Simulation summary

Within PET-OMAD-S (machine-learned potential), LuAlP2 in P3m1 is found to have a volume of 24 Å³/atom.
Within r²SCAN, a 2D sheet of BiSbCl6 is found to have an electron affinity of 4.1 eV.